Computed values

dialuminium titanium pentaoxide (space group P2/m, No. 10), He_i; r²SCAN; binding energy of one added He atom -0.41 eV; volume that one added He atom takes up 2.6 Å³; change of the cell's net moment with one He atom added 0.00 μB
Zr2O3Te (space group Pcca, No. 54); r2SCAN+rVV10; net magnetic moment 0.00 μB/atom
Na2Ca6Mn8H3Si15BO45 (space group P1, No. 1), (110) surface plane; r2SCAN+U; surface energy 0.82 J/m2
Ru7IrO16 (space group Immm, No. 71), (100) surface plane, slab: large; r²SCAN; adsorption energy of H2O by r2SCAN -1.46 eV; adsorption energy of NH3 by r2SCAN -2.14 eV; adsorption energy of H2O less that of NH3 by r2SCAN 0.68 eV
VP2O7 (space group Fdd2, No. 43); r²SCAN; formation energy -2.40 eV/atom
CoSn2 (space group I4/mcm), (301) surface; r²SCAN; work function 4.31 eV
Ca4Bi2Se (space group Fd-3m, No. 227); r²SCAN; net magnetic moment 0.00 μB/atom
CoNiZnGa5 (space group Pmn2_1, No. 31), (111) surface plane; r²SCAN (remark: on the CoGa2 side of (111), with the saddle 0.81 eV below the gas); barrier to splitting gaseous H2 in r2SCAN 0 eV
NdTa2O6F (space group Imma, No. 74); r2SCAN+rVV10; volume 14.2 Å³/atom
TlCaPb2SnV3O12 (space group P-1, No. 2); HSE06; computed band gap 3.84 eV
CdIn2SnAs4 (space group I-42m, No. 121); HSE06+D3; computed least direct gap 0.51 eV; density 5.80 g/cm³; energy above competing phases 2 meV/atom
BaSnSeS (space group P2_1/c, No. 14); r2SCAN+rVV10; net magnetic moment 0.00 μB/atom
BaLaPd2 (space group P2_1/m, No. 11); r²SCAN; bulk modulus 46 GPa
B20 RhSn, (201) surface plane; r²SCAN; work function 4.56 eV
double perovskite barium indium tantalate; r²SCAN; net magnetic moment 0.00 μB/atom
Mg7MoInSn7Sb16 (space group P1, No. 1); r2SCAN+rVV10; net magnetic moment 0.09 μB/atom